TaVC (space group P-3m1), Mo substituting for V, 1 in 8; DFT (PBE) (remark: doubtful: it includes the strain energy of another functional's geometry); substitution energy E_sub: 0.22 eV
GeAsSe (space group Pnna), 2D slab, layer count 2; HSE06@PBE; CBM depth below vacuum: 3.57 eV
NbMo2(10-10) slab (space group P-3m1), 10.5-Å-thick slab; WC (remark: doubtful: the cells may differ in a second way, such as a distortion that only some of them made, so their differences needn't come from the stated change); density of states within about 0.2 eV of the Fermi energy: 1.035 states/eV per atom
Sn4S4Te3Se (space group P3m1), sheet, 1 layer; PET-MAD-S 1.6+D3(BJ) (machine-learned potential); formation energy: -0.26 eV per atom
MgSnAs2 (space group R3m); SevenNet-l3i5 (machine-learned potential); lowest optical-branch frequency at the BZ center (negative for an imaginary mode): 50.56 1/cm
ZrGeSi (space group Fdd2), (010) surface, 9.1 Å film; DFT (PBE); density of states within about 0.2 eV of the Fermi energy: 0.591 states/eV per atom
Fe2Co(100) slab (space group Fmmm), 5.7-Å-thick slab; DFT (PBE); spin polarization around the Fermi energy: -66.23 %; highest spin moment of any atom: 2.911 μB
ZrPtSe2Te2 (space group Pm), 2D slab, layer count 2; PBE+D3(BJ); density of states within about 0.2 eV of the Fermi energy: 0.173 states/eV per atom
ordered Ge0.5Si0.5O2 (space group P-421m), Sb_Ge, 1 of 4 replaced; DFT (PBE) (remark: doubtful: it includes the strain energy of another functional's geometry); substitution energy E_sub: 3.65 eV
B2 NiAl (space group Pm-3m), (110) surface, 12.3 Å film; optB88-vdW; density of states within about 0.2 eV of the Fermi energy: 0.480 states/eV per atom
Al2SeS (space group R3m); DFT-LDA; calculated largest gap near E_F: 1.154 eV; calculated energy gap between occupied and unoccupied states: 1.154 eV
CsKAgInBr6 (space group F-43m); SevenNet-l3i5 (machine-learned potential); formation energy: -1.21 eV per atom